Simulation summary

PBE predicts that Cs2KCrBr6 in P21/c has an average volume per atom of 37.3 Å3/atom.

r2SCAN predicts that CeGdRu6C2 in Fm-3m has an average volume per atom of 14.3 Å3/atom.

r2SCAN gives ZrTi4N4 in I4/m an average volume per atom of 11.1 Å3/atom.

r2SCAN predicts that NdFeCuGe2 in I-4m2 has an average volume per atom of 17.6 Å3/atom.